Simulation summary

compound  symmetry  system  functional  remark  result
MgCdSSe  Pm  neutral Se vacancy defect (next to 3 Cd and 1 Mg), supercell of 32 atoms  r²SCAN  -  calculated largest energy gap near the Fermi level 2.368 eV; calculated electronic gap between occupied and empty levels 2.368 eV
PbHfO3 (lead hafnate)  P21/m  (010) slab, slab thickness = 8.6 Å  LAK  -  ionization energy 5.46 eV
Ti5GaSi2  I4/mcm  neutral Si vacancy defect, supercell of 32 atoms  r2SCAN+D3(BJ)-ATM  -  electronic DOS in a window of about ±0.4 eV centered on the Fermi energy 1.060 states/eV per atom
Bi2Te3-type indium(III) telluride  -  Sb substituting for In, 1/14 substitution  r2SCAN+D3(BJ)  doubtful: the cells may differ in a second way, such as a distortion that only some of them made, so their differences needn't come from the stated change  substitution energy 0.24 eV